DFT results

1. Ge(111), with one H on each top Ge atom, reaction Ge-H* + ZnEt2 → Ge-ZnEt* + C2H6 (ligand exchange on a hydrogen-ended surface), 1.25 nm² cell: transition-state theory on rev-vdW-DF2//r2SCAN+rVV10 (remark: not checked against measurements) log10 of the number of barrier crossings per second per free site from the gas at 1 Torr, 100 °C -8.4, log10 of the number of barrier crossings per second per free site from the gas at 1 Torr, 200 °C -6.4, log10 of the number of barrier crossings per second per free site from the gas at 1 Torr, 300 °C -5.1, log10 of the number of barrier crossings per second per free site from the gas at 1 Torr, 400 °C -4.1, base-10 logarithm of the rate constant (s⁻¹) at 100 °C, with the adsorbed state as the initial state -0.8, base-10 logarithm of the rate constant (s⁻¹) at 200 °C, with the adsorbed state as the initial state 2.1
2. clean GaAs(110) surface under −1.5% in-plane strain, reaction AsH3(g) → AsH2* + H* (dissociative adsorption; AsH2 goes to the Ga atom and H to the As atom) at two bonded surface atoms (bare Ga and bare As), 1.31 nm² cell: transition-state theory on RPBE//r2SCAN+rVV10 (remark: r2SCAN+rVV10 missed its lab check on barriers) log10 of the number of barrier crossings per second per free site from the gas at 1 Torr, 400 °C -5.5, log10 of the number of barrier crossings per second per free site from the gas at 1 Torr, 550 °C -3.9, log10 of the number of barrier crossings per second per free site from the gas at 1 Torr, 700 °C -2.8
3. otherwise H-covered 4H-SiC(11-20), reaction SiH3CH3(g) → SiH2CH3* + H* (dissociative adsorption; SiH2CH3 goes to the C atom and H to the Si atom) at two bonded surface atoms (bare Si and bare C), 1.07 nm² cell: transition-state theory on r2SCAN+rVV10 (remark: this method missed its lab check on barriers) log10 of the number of barrier crossings per second per free site from the gas at 1 Torr and 1100 °C 2.5, log10 of the number of barrier crossings per second per free site from the gas at 1 Torr and 1350 °C 2.5, log10 of the number of barrier crossings per second per free site from the gas at 1 Torr and 1600 °C 2.4, log_10 k(1100 °C) for barrier crossing by the adsorbed reactant (k in s⁻¹) 10.5, log_10 k(1350 °C) for barrier crossing by the adsorbed reactant (k in s⁻¹) 10.7, log_10 k(1600 °C) for barrier crossing by the adsorbed reactant (k in s⁻¹) 10.8
4. bare siloxane-reconstructed α-quartz SiO2(0001), etch step (*O)SiF3 + H2O(g) → *OH + SiF3(OH)(g) (H2O breaking the last Si-O back bond; once the site has reacted with 3 HF), 1.44 nm² cell: transition-state theory on rev-vdW-DF2//r2SCAN+rVV10 (remark: r2SCAN+rVV10 missed its lab check on barriers) decadic logarithm of the barrier-crossing frequency per vacant site in s⁻¹ from the gas at 1 Torr and 25 °C -8.8, decadic logarithm of the barrier-crossing frequency per vacant site in s⁻¹ from the gas at 1 Torr and 250 °C -4.2, decadic logarithm of the barrier-crossing frequency per vacant site in s⁻¹ from the gas at 1 Torr and 600 °C -1.7, log10 of the forward rate constant (s⁻¹) at 25 °C, starting from the adsorbed reactant -7.3, log10 of the forward rate constant (s⁻¹) at 250 °C, starting from the adsorbed reactant 1.0, log10 of the forward rate constant (s⁻¹) at 600 °C, starting from the adsorbed reactant 5.4
5. (11-20) surface of α-AlF3, ligand transfer F* + SiCl2(CH3)2 → Cl* + SiFCl(CH3)2, which hands Cl to a top Al atom (originally bonded to 5 F), 1.39 nm² cell: transition-state theory on r2SCAN+rVV10 (remark: this method missed its lab check on barriers; the products lie above the transition state) common logarithm of the reaction frequency per free site in s⁻¹ at 350 °C, gas supplied at 1 Torr 3.8, base-10 logarithm of the forward rate constant in s⁻¹ at 150 °C, with the adsorbed state as the initial state 5.7, base-10 logarithm of the forward rate constant in s⁻¹ at 250 °C, with the adsorbed state as the initial state 6.9, base-10 logarithm of the forward rate constant in s⁻¹ at 350 °C, with the adsorbed state as the initial state 7.7
6. hydroxylated bixbyite In2O3(111) surface with a bridging OH density of 3.4 nm⁻², reaction O-Sn(OMe)3* + H2O → O-Sn(OH)(OMe)2* + MeOH (co-reactant's ligand exchange; following O-H* + Sn(OMe)4 → O-Sn(OMe)3* + MeOH; the grafted Sn is bonded to two O of the surface), 1.78 nm² cell: transition-state theory on rev-vdW-DF2//r2SCAN+rVV10 (remark: r2SCAN+rVV10 missed its lab check on barriers; the barrier may be largely the molecule's release from another site; the products lie above the transition state) log10 of the number of barrier crossings per second per free site from the gas at 1 Torr, 300 °C 4.2, log10 of the number of barrier crossings per second per free site from the gas at 1 Torr, 400 °C 3.8, base-10 logarithm of the rate constant (s⁻¹) at 100 °C, with the adsorbed state as the initial state 1.9, base-10 logarithm of the rate constant (s⁻¹) at 200 °C, with the adsorbed state as the initial state 4.1, base-10 logarithm of the rate constant (s⁻¹) at 300 °C, with the adsorbed state as the initial state 5.5, base-10 logarithm of the rate constant (s⁻¹) at 400 °C, with the adsorbed state as the initial state 6.5
7. otherwise unpassivated AlSb(110) surface, reaction H2(g) + Cl* → H* + HCl(g) (exchange with a surface group; the molecule's H atom bonds to the surface group's Cl atom, and the rest of the molecule stays on the surface) at a surface Al atom, a neighbouring Sb bears H, 1.61 nm² cell: transition-state theory on r2SCAN+rVV10 (remark: not checked against measurements) log10 of the number of barrier crossings per second per free site from the gas at 1 Torr, 400 °C -8.7, log10 of the number of barrier crossings per second per free site from the gas at 1 Torr, 550 °C -6.4, log10 of the number of barrier crossings per second per free site from the gas at 1 Torr, 700 °C -4.8
8. hydroxylated m-HfO2(-111) (2.3 terminal OH nm⁻², 2.3 bridging OH nm⁻²), reaction O-SiH3* + H2O → O-SiH2(OH)* + H2 (co-reactant's ligand exchange; following O-H* + SiH3(NiPr2) → O-SiH3* + HNiPr2; the grafted Si is bonded to two O of the surface), 1.31 nm² cell: transition-state theory on RPBE//r2SCAN+rVV10 (remark: r2SCAN+rVV10 missed its lab check on barriers; a higher saddle may lie on the way; the barrier may be largely the molecule's release from another site) log10 of the number of barrier crossings per second per free site from the gas at 1 Torr and 300 °C -0.7, log10 of the number of barrier crossings per second per free site from the gas at 1 Torr and 400 °C -0.2, log_10 k(100 °C) for barrier crossing by the adsorbed reactant (k in s⁻¹) 0.5, log_10 k(200 °C) for barrier crossing by the adsorbed reactant (k in s⁻¹) 3.2, log_10 k(300 °C) for barrier crossing by the adsorbed reactant (k in s⁻¹) 5.0, log_10 k(400 °C) for barrier crossing by the adsorbed reactant (k in s⁻¹) 6.3